Benchmark for CeCo12B6 (R-3m)

Lattice constant c
- expt.: 7.426 Å (SrNi12B6 type, 298 K)
- expt.: 7.433 Å (SrNi12B6 type, 298 K)
- calculated, GGA-PBEsol: 7.295 Å

Lattice constant a
- expt.: 9.469 Å (SrNi12B6 type, 298 K)
- expt.: 9.479 Å (SrNi12B6 type, 298 K)
- calculated, GGA-PBEsol: 9.311 Å

Band gap
- expt.: 0 eV (a metal, no gap)
- calculated, r²SCAN: 0.00 eV

Net moment
- expt.: 0.284 μB (saturation moment per atom, 4 K, at 2 T)
- expt.: 0.237 μB (saturation moment per atom, SrNi12B6 type, 77 K)
- calculated, r²SCAN: 0.465 μB/atom